Computed values

Cs4CdNi3F12 (space group R-3m) by r2SCAN+U → E_form -2.66 eV per atom
LiPSr (space group No. 194) by QSGW with the vertex → QP energy gap at the vertex-corrected QSGW level 2.54 eV, Eg^dir (QSGW + vertex) 2.58 eV
CaCo₃Si₂ (space group No. 74) by r2SCAN → volumetric mass density 5.57 g/cm^3, formation energy with respect to competing phases 52 meV atom⁻¹, cohesive energy per atom 4.67 eV per atom, DOS(EF) 0.42 per eV per atom
ordered Rb₀.₅Na₀.₅RuO₃ (space group No. 146) by r2SCAN → net spin moment 0.00 μB per atom
P₂Si (space group No. 26) by a learned potential, Reuss's bound at 300 K, on a structure that the potential relaxed and DFT didn't → MLFF Reuss bound on the bulk modulus at T = 300 K 24 GPa; vs experiment: P2Si (phase not stated): bulk modulus = 128.4 GPa (298 K)
CsFeMgS₃ (space group No. 63) by r2SCAN+rVV10 → theoretical smallest valence-to-conduction band separation at the same k-point 1.45 eV
Ba₂BeO₆W (space group No. 225) by r2SCAN → E_form -2.75 eV per atom
BaH₂MgN₂ (space group No. 140) by HSE06 → theoretical E_gap 2.90 eV